Calculated properties

r2SCAN run on Pd4Au3 (C2/m) finished: interband ε2 at 0.5 eV = 72, interband ε2 at 0.75 eV = 48, interband ε2 at 1 eV = 36, interband ε2 at 1.25 eV = 30, interband ε2 at 1.5 eV = 25, interband ε2 at 2 eV = 18
r2SCAN run on YMgIn2 (P4/mmm) finished: interband ε2 at 0.5 eV = 22, interband ε2 at 0.75 eV = 21, interband ε2 at 1 eV = 18, interband ε2 at 1.25 eV = 21, interband ε2 at 1.5 eV = 34, interband ε2 at 2 eV = 34
r2SCAN run on Mg8InSn4 (Pm-3m) finished: interband ε2 at 0.5 eV = 19, interband ε2 at 0.75 eV = 25, interband ε2 at 1 eV = 18, interband ε2 at 1.25 eV = 14, interband ε2 at 1.5 eV = 15, interband ε2 at 2 eV = 32
r2SCAN run on Mg3CuAu4 (P4/mmm) finished: interband ε2 at 3 eV = 4.4, interband ε2 at 5 eV = 3.0